{"compound": "cubic Sc2O3", "space_group": "Ia-3", "system": "temperature: 300", "method": "HSE06", "component of the lattice thermal conductivity tensor along c at 300 K (DFT-HSE06, BTE) [W/(m·K)]": 14.22, "experiment": "thermal conductivity 18 W/(m K) (cubic)"}
{"compound": "calcium metagermanate wollastonite", "method": "r2SCAN", "E_f [eV atom⁻¹]": -2.5, "experiment": "formation enthalpy -1285.3 kJ/mol (triclinic, 298 K)"}
{"compound": "ordered OsGa2.5Al0.5", "space_group": "Cmm2", "system": "temperature: 300", "method": "Boltzmann equation in the hybrid HSE06", "average lattice thermal conductivity at 300 K (HSE06) [W/(m·K)]": 6.73, "lattice contribution to the thermal conductivity at 300 K, minimized over direction (Boltzmann equation, HSE06 hybrid functional) [W/(m·K)]": 5.66, "ratio of κ_L along the most conductive direction to that along the least conductive at 300 K (Boltzmann transport, HSE06)": 1.32, "HSE06 average phonon linewidth-to-frequency ratio at 300 K [%]": 1.0, "relative coherence contribution to the lattice thermal conductivity at 300 K (BTE, HSE06) [%]": 3.58}
{"compound": "AlSi2P", "space_group": "R3m", "method": "HSE06 with spin-orbit coupling where it matters, averaged at 300 K, over all directions", "direction-averaged hole mass from HSE06 [mₑ]": 0.46}